{"formula": "CaHg2", "sg": "No. 191", "case": "(10-12)-oriented surface", "xc": "r2SCAN", "surface formation energy [J/m^2]": 0.66}
{"formula": "ThMnCo4", "sg": "No. 65", "case": "(041)-oriented surface", "xc": "r2SCAN", "surface formation energy [J/m^2]": 1.86}
{"formula": "Hg2In5Te2", "sg": "No. 64", "case": "(110)-oriented surface", "xc": "r²SCAN+rVV10", "remark": "perhaps lowered by a distortion", "surface formation energy [J/m^2]": 0.43}
{"formula": "TlAg2GaSe4", "sg": "No. 82", "case": "(110)-oriented surface", "xc": "r²SCAN+rVV10", "surface formation energy [J/m^2]": 0.43}
{"formula": "In5Se5Br", "sg": "No. 31", "case": "(010)-oriented surface", "xc": "r2SCAN", "surface formation energy [J/m^2]": 0.23}
{"formula": "In2HfS3", "sg": "No. 11", "case": "(100)-oriented surface", "xc": "r2SCAN", "surface formation energy [J/m^2]": 0.11}
{"formula": "Mn8Rh", "sg": "I4/mmm", "case": "(310) surface", "xc": "r2SCAN", "surface formation energy [J/m^2]": 2.02}
{"formula": "Hf3Co2In3", "sg": "No. 189", "case": "(21-30)-oriented surface", "xc": "r2SCAN", "surface formation energy [J/m^2]": 1.66}
{"formula": "Hf5Al3C", "sg": "No. 193", "case": "(21-31)-oriented surface", "xc": "r2SCAN", "surface formation energy [J/m^2]": 2.09}
{"formula": "NiTeO4", "sg": "P21/c", "case": "(010) surface", "xc": "r2SCAN", "surface formation energy [J/m^2]": 1.14}
{"formula": "A15 trichromium silicide", "case": "(110)-oriented surface", "xc": "r2SCAN", "surface formation energy [J/m^2]": 2.57}
{"formula": "RaAl2O4", "sg": "P6322", "case": "(10-10) surface", "xc": "r2SCAN", "surface formation energy [J/m^2]": 1.34}